Si–O bond scission in Si(OH)2F-OSi(OH)3, a molecular model of SiO2, via acidic hydrolysis with H3O⁺ in water, 6 further explicit waters, etchant at 1 mol/L, associative path by ωB97M-V/SMD//B3LYP-D4 (remark: this method missed its lab check; the change with temperature is unreliable; probably too high, as the hydronium must stay beside the bond) => Δ‡G at 80 °C (greatest increase from the reactants or any preceding local minimum) 69.3 kJ mol⁻¹, log10 of the Eyring rate constant per bond (s⁻¹) at 80 °C and 1 M etchant 2.6, Δ‡G at 160 °C (greatest increase from the reactants or any preceding local minimum) 89.5 kJ mol⁻¹, log10 of the Eyring rate constant per bond (s⁻¹) at 160 °C and 1 M etchant 2.2
splitting of the silicon model compound SiF3-SiH3 at the Si-Si bond by the NH2O⁻ anion in water, 3 further explicit waters, etchant at 1 mol/L, associative path by ωB97M-V/SMD//B3LYP-D4 (remark: this method missed its lab check; the change with temperature is unreliable) => Δ‡G at 80 °C (greatest increase from the reactants or any preceding local minimum) 47.3 kJ mol⁻¹, log10 of the Eyring rate constant per bond (s⁻¹) at 80 °C and 1 M etchant 5.9
HO2⁻-mediated scission of Ti-N in Ti(OH)3-NHTi(OH)3 (oxidised-surface cluster model of Ti nitride) in water, without breaking the O-O bond of HO2⁻, 3 further explicit waters, etchant at 1 mol/L, a path on which the metal first binds the new group by ωB97M-V/SMD//B3LYP-D4 (remark: this method missed its lab check; the change with temperature is unreliable; the metal has fewer neighbors than in many solids, so may react far more easily than its film; the metal may hold too few waters; ωB97M-V's barriers on metals are below measured ones; forms with a further bridge, which can be much lower, were left out) => Δ‡G at 80 °C (greatest increase from the reactants or any preceding local minimum) 24.0 kJ mol⁻¹, log10 of the Eyring rate constant per bond (s⁻¹) at 80 °C and 1 M etchant 9.3
Si–N bond cleavage by aqueous H2F3⁻ in the silicon nitride cluster model Si(NH2)(OH)2-NHSiH3, 3 further explicit waters, etchant at 1 mol/L, associative path by ωB97M-V/SMD//B3LYP-D4 (remark: this method missed its lab check; the change with temperature is unreliable; probably overstates the barrier, as another protonated group would leave first; ωB97M-V's Si-N barriers are far below those from measured etch rates) => Δ‡G at 80 °C (greatest increase from the reactants or any preceding local minimum) 41.5 kJ mol⁻¹, log10 of the Eyring rate constant per bond (s⁻¹) at 80 °C and 1 M etchant 6.7
aqueous hydrolysis of the silicon model compound SiH(SiH3)2-SiH3 at the Si-Si bond, 2 further explicit waters, in pure water, direct path with no adduct by ωB97M-V/SMD//B3LYP-D4 (remark: this method missed its lab check; the change with temperature is unreliable) => Δ‡G at 80 °C (greatest increase from the reactants or any preceding local minimum) 160.5 kJ mol⁻¹, log10 of the per-bond transition state theory rate in s⁻¹ at 80 °C in pure H2O -10.9, Δ‡G at 160 °C (greatest increase from the reactants or any preceding local minimum) 173.3 kJ mol⁻¹, log10 of the per-bond transition state theory rate in s⁻¹ at 160 °C in pure H2O -7.9
neutral Sn–O bond hydrolysis in SnF3–OSn(OH)3 (SnO2 cluster model) in water, 3 further explicit waters, in pure water, hydrolysis by ωB97M-V/SMD//B3LYP-D4 (remark: this method missed its lab check; the change with temperature is unreliable; the metal has fewer neighbors than in many solids, so may react far more easily than its film; the metal may hold too few waters; ωB97M-V's barriers on metals are below measured ones; forms with a further bridge, which can be much lower, were left out) => Δ‡G at 80 °C (greatest increase from the reactants or any preceding local minimum) 65.3 kJ mol⁻¹, log10 of the per-bond transition state theory rate in s⁻¹ at 80 °C in pure H2O 3.2, Δ‡G at 160 °C (greatest increase from the reactants or any preceding local minimum) 66.1 kJ mol⁻¹, log10 of the per-bond transition state theory rate in s⁻¹ at 160 °C in pure H2O 5.0
aqueous SiH2(OH)-SnH3 + F⁻ reaction (Si–Sn cleavage, SiGeSn cluster model), 3 further explicit waters, etchant at 1 mol/L, associative path by ωB97M-V/SMD//B3LYP-D4 (remark: this method missed its lab check; the change with temperature is unreliable; rough, as its top isn't a saddle) => Δ‡G at 80 °C (greatest increase from the reactants or any preceding local minimum) 45.1 kJ mol⁻¹, log10 of the Eyring rate constant per bond (s⁻¹) at 80 °C and 1 M etchant 6.2
tin-oxo resist model compound Sn(CH3)(OH)2-OSn(OH)2CH3 undergoing Sn–O cleavage by HBr in aqueous medium, 3 further explicit waters, etchant at 1 mol/L, its parts already together, a path on which the metal first binds the new group by ωB97M-V/SMD//B3LYP-D4 (remark: this method missed its lab check; the change with temperature is unreliable; the metal has fewer neighbors than in many solids, so may react far more easily than its film; the metal may hold too few waters; ωB97M-V's barriers on metals are below measured ones; forms with a further bridge, which can be much lower, were left out) => Δ‡G at 80 °C (greatest increase from the reactants or any preceding local minimum) 22.4 kJ mol⁻¹, common logarithm of the transition-state theory (TST) rate per bond per second with 1 molar pre-associated etchant at 80 °C 9.6
scission of the boron–oxygen bond of BF2-OSi(OH)3, a cluster model of borosilicate glass, by OH⁻ accompanied by N(CH3)4⁺ in water, 3 further explicit waters, etchant at 1 mol/L, its parts already together, associative path by ωB97M-V/SMD//B3LYP-D4 (remark: this method missed its lab check; the change with temperature is unreliable) => Δ‡G at 80 °C (greatest increase from the reactants or any preceding local minimum) 103.4 kJ mol⁻¹, common logarithm of the transition-state theory (TST) rate per bond per second with 1 molar pre-associated etchant at 80 °C -2.4
aqueous cleavage of the B-O bond of [BF3-OSiH3]⁻ (a cluster model of borosilicate glass) by acid hydrolysis with H3O⁺, 3 further explicit waters, etchant at 1 mol/L, direct path with no adduct by ωB97M-V/SMD//B3LYP-D4 (remark: this method missed its lab check; the change with temperature is unreliable) => Δ‡G at 80 °C (greatest increase from the reactants or any preceding local minimum) 108.6 kJ mol⁻¹, log10 of the Eyring rate constant per bond (s⁻¹) at 80 °C and 1 M etchant -3.2, Δ‡G at 160 °C (greatest increase from the reactants or any preceding local minimum) 120.2 kJ mol⁻¹, log10 of the Eyring rate constant per bond (s⁻¹) at 160 °C and 1 M etchant -1.5
reaction of the HF2⁻ anion with Si(OSiH3)(OH)2–OSiH3 (model compound for SiO2) that cleaves the Si–O linkage in water, 1 further explicit water, etchant at 1 mol/L, associative path by ωB97M-V/SMD//B3LYP-D4 (remark: this method missed its lab check; the change with temperature is unreliable; with so few waters the barrier may be far off) => Δ‡G at 80 °C (greatest increase from the reactants or any preceding local minimum) 48.2 kJ mol⁻¹, log10 of the Eyring rate constant per bond (s⁻¹) at 80 °C and 1 M etchant 5.7
Ga–As bond cleavage in Ga(OH)2(H2O)-AsH2 (a cluster model of GaAs) by HF in aqueous solution, no further explicit waters, etchant at 1 mol/L, a path on which the metal first binds the new group by ωB97M-V/SMD//B3LYP-D4 (remark: this method missed its lab check; the change with temperature is unreliable; the metal has fewer neighbors than in many solids, so may react far more easily than its film; the metal may hold too few waters; ωB97M-V's barriers on metals are below measured ones) => Δ‡G at 80 °C (greatest increase from the reactants or any preceding local minimum) 88.7 kJ mol⁻¹, log10 of the Eyring rate constant per bond (s⁻¹) at 80 °C and 1 M etchant -0.3
Si–Si bond oxidation by ClO⁻ in water at a SiF2-Si edge site of the H-capped Si10 cage cluster modeling Si(100), 3 further explicit waters, etchant at 1 mol/L, one-step oxidation by ωB97M-V/SMD//B3LYP-D4 (remark: this method missed its lab check; the change with temperature is unreliable; rough, as its top isn't a saddle; only the oxidant's O transfer was searched, and its Cl transfer may be much faster) => Δ‡G at 80 °C (greatest increase from the reactants or any preceding local minimum) 44.2 kJ mol⁻¹, log10 of the Eyring rate constant per bond (s⁻¹) at 80 °C and 1 M etchant 6.3
H2O2 cleavage of the Si–N bond in Si(NHSiH3)2(OH)–NHSiH3 (Si3N4 cluster model) in aqueous solution, without O–O bond scission, 3 further explicit waters, etchant at 1 mol/L, associative path by ωB97M-V/SMD//B3LYP-D4 (remark: this method missed its lab check; the change with temperature is unreliable; ωB97M-V's Si-N barriers are far below those from measured etch rates) => Δ‡G at 80 °C (greatest increase from the reactants or any preceding local minimum) 107.1 kJ mol⁻¹, log10 of the Eyring rate constant per bond (s⁻¹) at 80 °C and 1 M etchant -3.0
the aqueous oxidation of the Si-H bond of SiH(GeH3)2-H (a cluster model of SiGe) by H2O2 with F⁻, 3 further explicit waters, etchant at 1 mol/L, its parts already together, multistep oxidation by ωB97M-V/SMD//B3LYP-D4 (remark: this method missed its lab check; the change with temperature is unreliable) => Δ‡G at 80 °C (greatest increase from the reactants or any preceding local minimum) 141.4 kJ mol⁻¹, common logarithm of the transition-state theory (TST) rate per bond per second with 1 molar pre-associated etchant at 80 °C -8.0
neutral Si–O bond hydrolysis in SiF3–OSiH3 (SiO2 cluster model) in water, no further explicit waters, etchant at 1 mol/L, associative path by ωB97M-V/SMD//B3LYP-D4 (remark: this method missed its lab check; the change with temperature is unreliable) => Δ‡G at 80 °C (greatest increase from the reactants or any preceding local minimum) 117.2 kJ mol⁻¹, log10 of the per-bond transition state theory rate in s⁻¹ at 80 °C in pure H2O -4.5, Δ‡G at 160 °C (greatest increase from the reactants or any preceding local minimum) 124.7 kJ mol⁻¹, log10 of the per-bond transition state theory rate in s⁻¹ at 160 °C in pure H2O -2.1
Si–N bond rupture upon HF attack on the silicon nitride model compound Si(NH2)2(OH)-NHSiH3 in aqueous media, 2 further explicit waters, etchant at 1 mol/L, associative path by ωB97M-V/SMD//B3LYP-D4 (remark: this method missed its lab check; the change with temperature is unreliable; probably overstates the barrier, as another protonated group would leave first; a deeper minimum may come first, from which it would be higher; ωB97M-V's Si-N barriers are far below those from measured etch rates) => Δ‡G at 80 °C (greatest increase from the reactants or any preceding local minimum) 51.3 kJ mol⁻¹, log10 of the Eyring rate constant per bond (s⁻¹) at 80 °C and 1 M etchant 5.3
the aqueous cleavage of the Ge-Si bond of Ge(SiH3)3-SiH3 (a cluster model of SiGe) by acid hydrolysis with H3O⁺, 3 further explicit waters, etchant at 1 mol/L, dissociative path by ωB97M-V/SMD//B3LYP-D4 (remark: this method missed its lab check; the change with temperature is unreliable; ωB97M-V's barriers for Ge and SiGe are far above those from measured etch rates) => Δ‡G at 80 °C (greatest increase from the reactants or any preceding local minimum) 221.3 kJ mol⁻¹, log10 of the Eyring rate constant per bond (s⁻¹) at 80 °C and 1 M etchant -19.9, Δ‡G at 160 °C (greatest increase from the reactants or any preceding local minimum) 234.7 kJ mol⁻¹, log10 of the Eyring rate constant per bond (s⁻¹) at 160 °C and 1 M etchant -15.3
Si–N bond rupture upon NH3 attack on the silicon nitride model compound Si(NH2)3-NH2 in aqueous media, 3 further explicit waters, etchant at 1 mol/L, associative path by ωB97M-V/SMD//B3LYP-D4 (remark: this method missed its lab check; the change with temperature is unreliable; ωB97M-V's Si-N barriers are far below those from measured etch rates) => Δ‡G at 80 °C (greatest increase from the reactants or any preceding local minimum) 84.3 kJ mol⁻¹, log10 of the Eyring rate constant per bond (s⁻¹) at 80 °C and 1 M etchant 0.4
aqueous cleavage of the Si-Ge bond of Si(OH)-Ge at a corner of a ten-atom cage cut from silicon and capped with H, as on a (111) face, with Si elsewhere (a cluster model of SiGe) by HF2⁻, 3 further explicit waters, etchant at 1 mol/L, associative path by ωB97M-V/SMD//B3LYP-D4 (remark: this method missed its lab check; the change with temperature is unreliable; rough, as its top isn't a saddle; ωB97M-V's barriers for Ge and SiGe are far above those from measured etch rates) => Δ‡G at 80 °C (greatest increase from the reactants or any preceding local minimum) 61.1 kJ mol⁻¹, log10 of the Eyring rate constant per bond (s⁻¹) at 80 °C and 1 M etchant 3.8
aqueous oxidation of the Si-Si bond of SiH(OSiH3)2-SiH3 (a cluster model of silicon's native oxide) by ClO⁻, 3 further explicit waters, etchant at 1 mol/L, multistep oxidation by ωB97M-V/SMD//B3LYP-D4 (remark: this method missed its lab check; the change with temperature is unreliable; only the oxidant's O transfer was searched, and its Cl transfer may be much faster) => Δ‡G at 80 °C (greatest increase from the reactants or any preceding local minimum) 46.9 kJ mol⁻¹, log10 of the Eyring rate constant per bond (s⁻¹) at 80 °C and 1 M etchant 5.9
the aqueous oxidation of the Ge-Ge bond of GeH(GeH3)2-GeH3 (a cluster model of germanium) by H2O2 with F⁻, 3 further explicit waters, etchant at 1 mol/L, its parts already together, one-step oxidation by ωB97M-V/SMD//B3LYP-D4 (remark: this method missed its lab check; the change with temperature is unreliable; ωB97M-V's barriers for Ge and SiGe are far above those from measured etch rates) => Δ‡G at 80 °C (greatest increase from the reactants or any preceding local minimum) 174.4 kJ mol⁻¹, common logarithm of the transition-state theory (TST) rate per bond per second with 1 molar pre-associated etchant at 80 °C -12.9
cleavage of the GeH-Ge back bond (the Ge-Ge bond) by aqueous HF2⁻ at a corner of a ten-atom Ge cluster capped with H, representing a Ge(111) face, 3 further explicit waters, etchant at 1 mol/L, direct path with no adduct by ωB97M-V/SMD//B3LYP-D4 (remark: this method missed its lab check; the change with temperature is unreliable; rough, as its top isn't a saddle; ωB97M-V's barriers for Ge and SiGe are far above those from measured etch rates) => Δ‡G at 80 °C (greatest increase from the reactants or any preceding local minimum) 158.0 kJ mol⁻¹, log10 of the Eyring rate constant per bond (s⁻¹) at 80 °C and 1 M etchant -10.5
Hf–O bond scission in Hf(OH)F2-OHf(OH)3, a molecular model of HfO2, via acidic hydrolysis with H3O⁺ in water, 3 further explicit waters, etchant at 1 mol/L, hydrolysis by ωB97M-V/SMD//B3LYP-D4 (remark: this method missed its lab check; the change with temperature is unreliable; the metal has fewer neighbors than in many solids, so may react far more easily than its film; the metal may hold too few waters; ωB97M-V's barriers on metals are below measured ones; forms with a further bridge, which can be much lower, were left out) => Δ‡G at 80 °C (greatest increase from the reactants or any preceding local minimum) 70.4 kJ mol⁻¹, log10 of the Eyring rate constant per bond (s⁻¹) at 80 °C and 1 M etchant 2.4, Δ‡G at 160 °C (greatest increase from the reactants or any preceding local minimum) 71.6 kJ mol⁻¹, log10 of the Eyring rate constant per bond (s⁻¹) at 160 °C and 1 M etchant 4.3